Calculated properties

## 2H-SnS2 (space group P-3m1), +1% uniaxial strain along [1-100]
PBEsol+D3 results
frequency of the lowest Γ-point optical mode (negative values denote imaginary frequencies): 203.1 1/cm